Formula & Space group & Case & Functional & Result \\
\hline
CoSi2 & Fm-3m & free-standing 1.84 nm thick (111) film, 18 atomic layers, both faces Si-terminated and cut 0.77 Å above the next Co layer & RPBE on rescaled r²SCAN geometries & density of states at the Fermi level 0.543 states/(eV atom) \\
iridium & Fm3̄m, cubic & free-standing 1.78 nm thick (111) film, slab of 8 atomic layers, ordered H adlayer (7.8 atoms/nm²) on the top surface & PBEsol + non-self-consistent spin-orbit coupling on rescaled r²SCAN geometries & density of states at the Fermi level (per atom of the conductor) 0.915 states/(eV atom) \\
tantalum nitride & P6̄m2, hexagonal & free-standing 1.78 nm thick (10-10) film, thickness: 14 atomic layers, surfaces: nonequivalent, top termination: Ta & PBEsol + non-self-consistent spin-orbit coupling on rescaled r²SCAN geometries & density of states at the Fermi level 0.274 states/(eV atom) \\